Computed values

Calculations on the (010) surface of WAlO4 in Cmmm (13.3 Å film) with r²SCAN yield a density of states within about 0.2 eV of the Fermi energy of 0.311 states/eV per atom. With HSE06, we obtain for Ca2AgAu3Si2S8 in P2 a calculated VBM–CBM gap of 1.9 eV. Calculations on a (010) slab of Au<sub>2</sub>NiLa in Cmcm, No. 63 (14.6 Å film) with PET-OMat-S (machine-learned potential) yield a γ<sub>surf</sub> of 0.9 J/m^2. Experimentally, Nb2O5 (phase not stated) has a band gap of 3.4 eV (n-type). Calculations on B-Nb<sub>2</sub>O<sub>5</sub> with SCAN yield a calculated largest gap near E<sub>F</sub> of 3.022 eV and a calculated ε(lowest unoccupied) − ε(highest occupied) of 3.022 eV. With rev-vdW-DF2, we obtain for a (10-10) slab of Nb<sub>6</sub>CN<sub>2</sub> in P-31m, No. 162 (13.8 Å film) a WF of 3.9 eV. With r²SCAN, we obtain for a (11-20) slab of ZnPtSr in P6<sub>3</sub>/mmc, No. 194 (8.7 Å film) a WF of 3.2 eV. With PBEsol, we obtain for a neutral vacant Sr site in Al<sub>3</sub>Cu<sub>2</sub>Sr in Cmcm, No. 63 (24-atom cell) a density of states within about 0.4 eV of the Fermi energy of 0.317 states/eV per atom. With WC, we obtain for the (100) surface of RhPt2Zn in I4/mmm (3.8 Å film) a magnetization M of 0.0 Bohr magnetons per atom. With r²SCAN, we obtain for a neutral Zr-on-Ru antisite in ZrRuAu2 in P4/mmm (32-atom cell, from the pure elements) a formation energy of 0.8 eV. With MACE-MPA-0 (machine-learned potential), we obtain for a (100) slab of HgTl<sub>2</sub>GeTe<sub>4</sub> in I-42m, No. 121 (8.3 Å film) a γ<sub>surf</sub> of 0.1 J/m^2. With PBEsol, we obtain for a (010) slab of Ga<sub>6</sub>NiCo<sub>5</sub> in Cmmm, No. 65 (6.0 Å film) an average distance from each atom to its closest neighbor of 2.424 angstrom, a film thickness (nucleus to nucleus) of 4.348 angstrom and a min. internuclear distance of 2.374 angstrom. With PBEsol+DMFT, we obtain for HgRhIr<sub>2</sub>La<sub>2</sub> in C2/m, No. 12 a largest persistent d-electron local moment in the paramagnet of 0.065 μB and a maximum short-time (τ = 0) d-shell moment of 1.205 μB. With MACE-MPA-0 (machine-learned potential), we obtain for ScAl5As5Se in P1 a V/N of 19 Å3/atom. Calculations on CdNa<sub>2</sub>SiSe<sub>4</sub> in I-42m, No. 121 with HISS yield a calculated minimum vertical band gap of 3.452 eV and a harmonic mean of the directional hole effective masses of 0.933 m0. Calculations on a (010) slab of In<sub>5</sub>P<sub>4</sub>Sb in Cm, No. 8 (8.5 Å film) with r2SCAN+D3(BJ)-ATM yield a γ<sub>surf</sub> of 0.7 J/m^2. With PBEsol, we obtain for a neutral Al-on-Ga antisite in Al<sub>5</sub>Ga<sub>2</sub>InN<sub>8</sub> in C222, No. 21 (32-atom cell) an energy at which optical absorption first reaches 10 per micrometre of 3.852 eV, an optical reflectance for 589 nm light of 17.43 %, a refractive index at a wavelength of 589 nm of 2.433, an extinction coefficient k at 589 nm of 0.000, a refractive index at a wavelength of 193 nm of 2.801 and an extinction coefficient k at 193 nm of 1.372. Calculations on a Rb dopant on a Ba site in GaAgMg<sub>2</sub>Ba in I4mm, No. 107 (1 in 5) with PBEsol yield a substitutional energy of 1.5 eV. Calculations on a neutral In-on-Tl antisite in InTlSb<sub>4</sub> in P6/mmm, No. 191 (36-atom cell) with PBEsol (remark: doubtful) yield a density of states within about 0.4 eV of the Fermi energy of 0.472 states/eV per atom. Calculations on ScTi2Zn6 in P6/mmm with PBEsol yield a ΔE<sub>f</sub> of -0.3 eV/atom. Calculations on a W dopant on a Co site in Heusler AlCo<sub>2</sub>Ta (1 in 16) with r²SCAN yield a density of states within about 0.4 eV of the Fermi energy of 0.304 states/eV per atom, a spin polarization near the Fermi level of 67.17 %, a total magnetization of the cell of 13 μB and a maximum site-projected spin moment of 1.231 μB. With r²SCAN, we obtain for an Au dopant on a vanadium site in B2 RuV (1 in 16) a density of states within about 0.4 eV of the Fermi energy of 1.197 states/eV per atom. With r2SCAN+rVV10, we obtain for a P dopant on a N site in PtLa<sub>2</sub>N<sub>2</sub> in I4/mmm, No. 139 (1 in 10) a substitutional energy of 1.1 eV. Calculations on a freestanding sheet of SbSeCl in P6<sub>3</sub>mc, No. 186 (1 layer) with LDA (remark: doubtful) yield an electron affinity (EA) of 5.4 eV. With PBEsol, we obtain for Zn<sub>2</sub>Pd<sub>2</sub>La in Fmmm, No. 69 a density of states within about 0.4 eV of the Fermi energy of 0.482 states/eV per atom, a polycrystalline shear modulus in the Voigt-Reuss-Hill approximation of 16.67 GPa, a Young's modulus E in the Hill approximation of 47.40 GPa, a Poisson's ratio ν<sub>H</sub> in the Hill approximation of 0.421, a longitudinal acoustic velocity (polycrystalline average) of 3.802 km/s and an aggregate shear-wave velocity V<sub>S</sub> of 1.401 km/s.